Simulation summary

formula	symmetry	method	remark	result
Ca₄MgAl₂Si₃O₁₄	#1	r2SCAN	signs depend on the cell's orientation	d11 coefficient -0.9 pC/N; d12 coefficient 0.6 pC/N; d13 coefficient 0.4 pC/N; d14 coefficient -2.8 pC/N; d15 coefficient 1.2 pC/N; d16 coefficient -0.7 pC/N
HgCdS2	P3m1	r2SCAN+rVV10 and r2SCAN	signs depend on the cell's orientation	d15 coefficient -25.7 pC/N; d22 coefficient 2.4 pC/N; d31 coefficient -7.1 pC/N; d33 coefficient 13.6 pC/N